V_N–H complex near the SiO2/GaN(1-100) interface, distance from interface 1 into the GaN: 0.5 Å | r²SCAN (remark: one site in one model; includes a wider rearrangement of the stack; its depth differs with its charge; not checked against measurements) | passivation reaction energy (negative if exothermic) exchanging atoms with H2 molecules (Fermi level at mid-gap of GaN): -0.42 eV